DFT results

Compound	Symmetry	Case	Theory	Result
trigonal Ga$_{3}$P$_{2}$As	P3m1	+0.75% axial strain in the [0001] direction	GFN1-xTB (tight binding)	strain energy 0.436 meV atom⁻¹; uniaxial stress (tension positive) 0.847 GPa
Ga2PAs	P3m1	-3% biaxial strain in the (10-10) plane, other dimensions held	PET-OMat-S (machine-learned potential)	strain energy 21.97 meV atom⁻¹; average of the two in-plane principal stresses (tension taken as positive) -5.613 GPa
trigonal Al$_{2}$NP	P3m1	+1% isotropic strain within the (0001) plane	r2SCAN	strain energy 2.219 meV atom⁻¹; average of the two in-plane principal stresses (tension taken as positive) 2.433 GPa
rhombohedral Ge$_{3}$Si$_{3}$N$_{8}$	R3	+1.2% isotropic strain within the (10$\bar{1}$0) plane	MACE-MPA-0 (machine-learned potential)	strain energy 4.028 meV atom⁻¹; average of the two in-plane principal stresses (tension taken as positive) 4.946 GPa
HfZr3O8	Amm2	-1% biaxial strain in the (001) plane	PBE	strain energy 4.358 meV atom⁻¹; average of the two in-plane principal stresses (tension taken as positive) -5.765 GPa
Pb2HfNbO6	P4/mmm	+1.2% biaxial strain in the (110) plane	MACE-MPA-0 (machine-learned potential)	strain energy 2.895 meV atom⁻¹; average of the two in-plane principal stresses (tension taken as positive) 2.716 GPa
rhombohedral Al$_{2}$O$_{3}$ (aluminum oxide)	R$\bar{3}$	+2% axial strain in the [0001] direction	PBEsol	strain energy 3.285 meV atom⁻¹; uniaxial stress (tension positive) 6.219 GPa
Al2AsSb	P3m1	-1% biaxial strain in the (0001) plane	r2SCAN	strain energy 2.407 meV atom⁻¹; average of the two in-plane principal stresses (tension taken as positive) -1.498 GPa
Co3Sn2S2	R-3m	+4.5% biaxial strain in the (10-10) plane, other dimensions held	MACE-MPA-0 (machine-learned potential)	strain energy 40.13 meV atom⁻¹; average of the two in-plane principal stresses (tension taken as positive) 7.793 GPa
hexagonal Cu$_{2}$ScAlO$_{4}$	P$\bar{6}$m2	+3% isotropic strain within the (11$\bar{2}$0) plane	MACE-MPA-0 (machine-learned potential)	strain energy 19.17 meV atom⁻¹; average of the two in-plane principal stresses (tension taken as positive) 8.371 GPa
rhombohedral CdSiSeTe$_{2}$	R3m	-3.6% isotropic strain within the (0001) plane	LDA	strain energy 23.88 meV atom⁻¹; average of the two in-plane principal stresses (tension taken as positive) -4.537 GPa
ZrSi2	Fddd	+1.5% biaxial strain in the (001) plane	PET-OMAD-S (machine-learned potential)	strain energy 5.190 meV atom⁻¹; average of the two in-plane principal stresses (tension taken as positive) 3.340 GPa
orthorhombic BaCu$_{3}$O$_{4}$	Cmmm	+3% isotropic strain within the (001) plane	PET-OMat-S (machine-learned potential)	strain energy 24.76 meV atom⁻¹; average of the two in-plane principal stresses (tension taken as positive) 8.143 GPa
trigonal Cd$_{2}$SSe	P3m1	-1.5% isotropic strain within the (11$\bar{2}$0) plane	MACE-MPA-0 (machine-learned potential)	strain energy 2.464 meV atom⁻¹; average of the two in-plane principal stresses (tension taken as positive) -0.910 GPa
orthorhombic Ag$_{5}$AuIn$_{2}$	C222	+1.6% strain along [010], no Poisson relaxation	PET-OMat-S (machine-learned potential)	strain energy 1.550 meV atom⁻¹; uniaxial stress (tension positive) 1.573 GPa
tetragonal SiC$_{3}$	P$\bar{4}$m2	biaxially strained by +4.5% in the (001) plane, cell otherwise fixed	LDA	strain energy 63.12 meV atom⁻¹; average of the two in-plane principal stresses (tension taken as positive) 25.88 GPa
tetragonal SnSi$_{7}$Ge$_{8}$	P$\bar{4}$m2	sheared by +3% between the [001] and [100] axes	PBEsol	strain energy 3.895 meV atom⁻¹; tangential stress 1.870 GPa
monoclinic La$_{4}$YLuO$_{9}$	Cm	-0.5% isotropic strain within the (100) plane	MACE-MPA-0 (machine-learned potential)	strain energy 0.117 meV atom⁻¹; average of the two in-plane principal stresses (tension taken as positive) -0.240 GPa
rhombohedral AlGa$_{3}$O$_{6}$	R3	+1.5% isotropic strain within the (0001) plane	PET-OMat-S (machine-learned potential)	strain energy 5.923 meV atom⁻¹; average of the two in-plane principal stresses (tension taken as positive) 6.381 GPa
TaNbMn2Ru4	R-3m	-3% biaxial strain in the (0001) plane, other dimensions held	MACE-MPA-0 (machine-learned potential)	strain energy 51.05 meV atom⁻¹; average of the two in-plane principal stresses (tension taken as positive) -19.54 GPa
monoclinic Na$_{3}$HF$_{2}$	C2/m	+1.6% strain along [100], no Poisson relaxation	PBE	strain energy 0.586 meV atom⁻¹; uniaxial stress (tension positive) 1.045 GPa
trigonal PbZnSSe	P3m1	-1.5% axial strain in the [1$\bar{1}$00] direction	MACE-MPA-0+D3(BJ) (machine-learned potential)	strain energy 0.600 meV atom⁻¹; uniaxial stress (tension positive) -0.465 GPa
orthorhombic La$_{2}$TiO$_{5}$	Pnma	-2% isotropic strain within the (010) plane	r2SCAN	strain energy 7.408 meV atom⁻¹; average of the two in-plane principal stresses (tension taken as positive) -3.671 GPa
monoclinic Ga$_{2}$Al$_{2}$SnO$_{8}$	C2/m	+3% axial strain in the [001] direction	revPBE	strain energy 6.508 meV atom⁻¹; uniaxial stress (tension positive) 6.070 GPa
monoclinic SbVBr$_{8}$	P2	-3% isotropic strain within the (010) plane	LDA	strain energy 5.336 meV atom⁻¹; average of the two in-plane principal stresses (tension taken as positive) -1.076 GPa
orthorhombic SnF$_{2}$Br$_{2}$	Cmmm	biaxially strained by +2.4% in the (010) plane, cell otherwise fixed	rVV10	strain energy 10.55 meV atom⁻¹; average of the two in-plane principal stresses (tension taken as positive) 2.336 GPa
orthorhombic CrTi$_{2}$TaC$_{4}$	Cmmm	-2% axial strain in the [001] direction	MACE-MPA-0 (machine-learned potential)	strain energy 5.687 meV atom⁻¹; uniaxial stress (tension positive) -9.231 GPa
monoclinic NiCu$_{4}$	C2/m	biaxially strained by +3% in the (001) plane, cell otherwise fixed	EAM (force field)	strain energy 17.93 meV atom⁻¹; average of the two in-plane principal stresses (tension taken as positive) 7.465 GPa
tetragonal SrPd$_{2}$As$_{2}$	I4/mmm	+1% isotropic strain within the (001) plane	r2SCAN	strain energy 1.285 meV atom⁻¹; average of the two in-plane principal stresses (tension taken as positive) 1.189 GPa
orthorhombic TaNb$_{3}$O$_{8}$	Cmmm	+0.5% axial strain in the [001] direction	SevenNet-0 (machine-learned potential)	strain energy 0.124 meV atom⁻¹; uniaxial stress (tension positive) 0.644 GPa
monoclinic LiNbO$_{3}$ (LN)	P2$_{1}$/c	+3% strain along [010], no Poisson relaxation	PET-MAD-S 1.6 (machine-learned potential)	strain energy 5.016 meV atom⁻¹; uniaxial stress (tension positive) 4.404 GPa
Cd$_{2}$PCl	-	ultrathin sheet, +2.4% in-plane uniaxial strain perpendicular to the shortest lattice vector	PBE+D3	strain energy 2.350 meV atom⁻¹; uniaxial stress as force per unit width (positive for tension) 0.786 N/m